Crystal & Symmetry & System & Method & Remark & Result & expt. \\
\hline
B20 AlPt & - & - & LDA & - & mass per unit volume 13.06 g/cc; ΔE vs. competing phases -90 meV per atom; density of states at the Fermi level 0.15 per eV per atom & density 12.8 g/cm³ (X-ray) \\
Ti(CO3)2 & P-3 & - & r²SCAN+rVV10 & - & magnetic moment per atom 0.00 Bohr magnetons per atom & - \\
HfMg₂S₄ & No. 62 & - & r²SCAN & - & E_form -1.60 eV atom⁻¹ & - \\
CdTc₂Ti₃ & No. 123 & - & r²SCAN & - & modulus of elasticity in shear 65 GPa; Young modulus 171 GPa & - \\
Ti3GeO8 & C222 & - & HSE06 (on a learned potential's structures, which DFT didn't relax again where its forces were small, with any size correction from that potential's own relaxations, and in HSE06's lattice) & here with no correction for the supercell's size & Em(V_O) for 3D percolation (HSE06) 1.60 eV & - \\
Ti4AlC3 & P63/mmc & - & GGA-PBEsol & - & E_form -0.85 eV atom⁻¹ & - \\
SrCaLaBiO6 & Pc & - & r²SCAN+rVV10 & - & cell volume per atom 15.2 Å³ per atom & - \\
Cs₂GeO₂Se & No. 2 & - & HSE & - & calculated electronic band gap 3.79 eV & - \\
In15TcSe16S8 & P1 & - & r²SCAN+rVV10 & the magnetic order is undecided & maximum local moment m_max 2.36 μ_B; magnetisation μ0M 0.04 T; energy of the lowest non-ferromagnetic order relative to the ferromagnetic state -1 meV per magnetic atom & - \\
AlC₃Ta₄ & No. 194 & point defect V_C (q = 0), C-rich chemical potentials & r²SCAN & - & formation energy E_f 0.63 eV & - \\
chalcopyrite BeSnAs2 & I-42d & - & HSE & - & calculated smallest direct gap 1.51 eV; calculated band gap with SOC 1.19 eV & - \\
AsAuGe & No. 5 & - & r²SCAN+rVV10 & - & cell volume per atom 21.3 Å³ per atom & - \\